First-principles data

[HSE06 with spin–orbit coupling] boron dopant replacing silicon at site 1 of atomic plane 3 (coordinated by 4 Si) at the interface between silicon and amorphous Ti₀.₅₀Si₀.₅₀, sample 14: impurity segregation energy from the bulk = -0.68 eV, Φ_Bn shift = 0.425 eV
[r2SCAN (VASP, on a learned potential's structure, cutoff ev: 450, mesh ang: 32, semicore: True)] C-doped W Σ3(112) grain boundary (interstitial site 1, 2-fold supercell): E_seg per defect = -1.74 eV
[r2SCAN (VASP, relaxed)] P-for-Si substitution in layer 2 of a-Co₀.₅₀Si₀.₅₀/Si interface sample 1 (site 2, NN: 1 Co + 4 Si): impurity segregation energy from the bulk = -0.77 eV, Φ_Bn shift = -0.140 eV, volume increase due to the dopant = -0.851 Å^3
[CCSD(T) (PySCF, basis: cc-pV(T+d)Z)] reaction in which CF₂ inserts into the bond between H₃Si and NH₂: insertion barrier ΔE‡ = 19.61 kJ/mol
[r2SCAN (our DFT code, unrelaxed)] interstitial B in the amorphous film of an a-Ti₀.₅₀(Si,Ge)0.50/Si₀.₅Ge₀.₅ contact (site 3, 1 Ti, 2 Ge and 1 Si neighbors, sample 4): impurity segregation energy from the bulk = 0.42 eV, Φ_Bn shift = 0.001 eV
[HSE06 (CP2K, on relaxed structures, mesh: 1, spin orbit: False)] gallium hop from Si(III) to Si(IV) across oxygen bridge 1 (Si–O–Si angle 115°) in an amorphous SiO₂ network with a single oxygen vacancy: reaction energy of the hop = 0.06 eV
[r2SCAN (CP2K, on a learned potential's structure)] a Σ17(410) grain boundary in Cu with C for its tight atom: specific grain boundary resistance = 0.504 fΩ m²
[a tunnelling model on HSE06 with spin–orbit coupling] arsenic replacing silicon at site 1 (surrounded by 3 Ge and 1 Si) in atomic layer 3 of sample 7 of an amorphous Ti₀.₅₀(Si,Ge)0.50 contact on Si₀.₅Ge₀.₅: log base 10 of the area-specific contact resistance in Ω cm² = -9.45
[r2SCAN meta-GGA] Σ3 (112) twin boundary in tungsten with silicon replacing the host atom at the crowded site: E_seg per defect = -0.39 eV, grain boundary formation energy = 0.33 J m-2, excess volume ΔV/A = 1.15 Å, specific grain boundary resistance = 2.044 fΩ m²
[r2SCAN (our DFT code)] oxygen on Pd(111) at -3% strain: E_ad of O at 1/4 ML coverage = -1.19 eV, O adsorption energy (θ = 1/4 → 1/2 ML) = -0.48 eV
[r2SCAN meta-GGA] Σ9(221) grain boundary in Cu with substitutional S at the loose site: E_seg per defect = -0.42 eV, excess volume ΔV/A = 1.00 Å
[HSE06 hybrid DFT] As jump along Si(0)-Si(2+)-O in model A of the SiO₂/Si(111) interface (entry 8, with Si-Si bond length 2.41 Å and Si-O-Si bond angle 130°): formation energy referenced to the atom in crystalline Si = 1.56 eV, reaction energy of the hop = 1.21 eV, E_mig = 1.54 eV
[HSE06 (VASP, unrelaxed)] S_Si at the a-Ti₀.₅₀(Si,Ge)0.50/Si₀.₅Ge₀.₅ contact (wide sample 5, layer 5, site 4, nearest neighbors: 4 Si): impurity segregation energy from the bulk = -0.61 eV, Φ_Bn shift = -0.731 eV
[HSE06 (our DFT code)] oxygen on a monolayer of Os on Pt on Os(0001) at +4% strain: E_ad of O at 1/4 ML coverage = -3.65 eV, work function at 1/4 ML relative to the clean surface = -0.29 eV
[HSE06 with spin–orbit coupling] P for Si in the film (site 12, with 4 Ti and 4 Si as neighbours) at a contact of amorphous Ti0.33Si0.67 on Si, sample 1: impurity segregation energy from the bulk = -0.75 eV, Φ_Bn shift = 0.055 eV
[kinetic Monte Carlo on PET-MAD (a learned potential)] oxygen on the Ru(0001)-supported Pd monolayer following 3 L O₂ exposure at 350 K: θ_O = 0.47 ML
[HSE06 (CP2K, on relaxed structures, arrangements: 2, force limit: 0.015)] P hopping along Si³⁺-O-Si³⁺ at a Si(110)/SiO2 interface, model C (across 19: Si-O-Si 138°): reaction energy of the hop = 0.130 eV
[r2SCAN meta-GGA] phosphorus replacing silicon at site 1 (surrounded by 2 Ge and 2 Si) in atomic layer 3 of sample 6 of an amorphous Ti₀.₅₀(Si,Ge)0.50 contact on Si₀.₅Ge₀.₅: volume increase due to the dopant = -1.95 Å^3, energy remaining after the dopant is removed = 0.0015 eV, unrecovered volume change after removing the dopant (magnitude) = 0.27 Å^3
[r2SCAN (VASP, on a learned potential's structure, cutoff ev: 450, grain ang: 12.5, mesh ang: 32, relaxed ang: 9)] Cu Σ13(510) grain boundary (structure 2) with a vacancy at the tight site: E_seg per defect = -1.40 eV, grain boundary formation energy = 0.962 J m-2
[r2SCAN meta-GGA] Σ3 (110) twist grain boundary in Mo with O at interstitial site 1: E_seg per defect = -1.61 eV, grain boundary formation energy = -0.52 J m-2, excess volume ΔV/A = 0.312 Å, specific grain boundary resistance = 1.157 fΩ m²
[r2SCAN (VASP, on a learned potential's structure, mesh ang: 32, spin orbit: True)] P-doped Ir Σ11(113) grain boundary (substitution at the loose site): E_seg per defect = -1.54 eV, grain boundary formation energy = -1.47 J m-2
[HSE06 (VASP, on relaxed structures, arrangements: 3, mesh: 4)] C hopping along Si⁰-Si³⁺-O at a Si(110)/SiO2 interface, model G (entry 17: Si-Si 2.33 Å, Si-O-Si 136°): formation energy referenced to the atom in crystalline Si = 0.64 eV
[HSE06 (VASP, on a learned potential's structure, mesh: 2)] Si⁰→Si³⁺→O jump of sulfur in Si(001)/SiO₂ interface model B (entry 54: Si-Si distance 2.34 Å, Si-O-Si angle 153°) at an applied strain of -1.5%: E_mig = 3.73 eV
[RPA (VASP, k points: 12)] O-covered Ni monolayer on Ni/Cu(111) under a strain of +2%: E_ad of O at 1/4 ML coverage = -2.44 eV
[r2SCAN (CP2K, on a learned potential's structure, mesh ang: 28, transmission mesh ang: 130)] Σ3 (111) twin boundary in molybdenum with carbon replacing the host atom at the crowded site: specific grain boundary resistance = 1.185 fΩ m²
[r2SCAN (our DFT code, free layers: 2, k points: 12, layers: 4)] O₂ on Nb(110) with 1/4 ML O*: O₂ dissociation barrier = 0.00 eV, E_ads(O₂, dissociative) = -9.80 eV, Φ before O₂ adsorption = 4.41 eV
[r2SCAN (VASP, free layers: 2, k points: 12, layers: 4)] O₂ on W(110) covered by a single atomic layer of Mo (no coadsorbates): O₂ dissociation barrier = 0.00 eV, E_ads(O₂, dissociative) = -8.55 eV, Φ before O₂ adsorption = 4.60 eV
[r2SCAN meta-GGA] phosphorus dopant replacing silicon at site 1 of atomic plane 3 (coordinated by 4 Si) at the interface between silicon and amorphous Pt₀.₅₀Si₀.₅₀, sample 2: volume increase due to the dopant = -1.23 Å^3, energy remaining after the dopant is removed = -0.045 eV, unrecovered volume change after removing the dopant (magnitude) = 1.3 Å^3
[HSE06 with spin–orbit coupling] Al for Si in plane 2 (site 1, with 1 Ge and 3 Si as neighbours) at a contact of amorphous Ti0.62(Si,Ge)0.38 on Si0.5Ge0.5, sample 3: impurity segregation energy from the bulk = -0.62 eV, Φ_Bn shift = 0.113 eV
[r2SCAN (our DFT code, on VASP's structure)] amorphous Ti₀.₅₀Si₀.₅₀ contact on Si (sample 6) with As in place of the Si atom at site 13 in the film (adjacent to 6 Ti and 2 Si): impurity segregation energy from the bulk = -0.71 eV, Φ_Bn shift = 0.014 eV
[r2SCAN (our DFT code, four layers)] O_ads on Rh(111) covered with one monolayer of Pd: E_ad of O at 1/4 ML coverage = -1.13 eV, work function at 1/4 ML relative to the clean surface = 0.84 eV
[r2SCAN (VASP, free layers: 2, k points: 12, layers: 4)] chemisorbed oxygen on Rh/Al(111) capped with one monolayer of Al (+2% strain): E_ad of O at 1/4 ML coverage = -4.54 eV, work function at 1/4 ML relative to the clean surface = 0.27 eV